Simulation summary

With PBE, we obtain for Hf$_{3}$N$_{2}$O$_{3}$ [No. 63] (under uniaxial strain of +2.25% in the [001] direction, other dimensions fixed) a m$_{h}$* (harmonic average over directions) of 0.939 mₑ, a total energy per atom referenced to zero strain of 6.325 meV per atom and a longitudinal stress in uniaxial tension (+) or compression (−) of 6.521 GPa.
Calculations on cubic BaTiO3 [Pm-3m] with PBEsol (remark: doubtful) yield a m$_{h}$* (harmonic average over directions) of 1.101 mₑ.